Simulation summary

Task: estimate the r2SCAN+rVV10 result for SiH2(NEt2)2 adsorbed on bare bixbyite In2O3(111) (not dissociated, surface concentration 0.56E14 cm-2) (remark: at best metastable, as a reacted form is lower in r2SCAN+rVV10).
Answer: deformation energy of the surface 1.08 eV, E_def(adsorbate) 3.70 eV, adsorbate-slab interaction energy, excluding deformation energies -6.96 eV and nonlocal dispersion component of E_ads -0.95 eV

Q: What does r2SCAN+rVV10 give for SiMe3(NMe2) adsorbed on Ge(111), with one Cl on each top Ge atom (not dissociated, surface concentration 0.80E14 cm-2)?
A: The deformation energy of the surface is 0.01 eV, the E_def(adsorbate) is 0.01 eV, the adsorbate-slab interaction energy, excluding deformation energies is -0.52 eV and the nonlocal dispersion component of E_ads is -0.32 eV.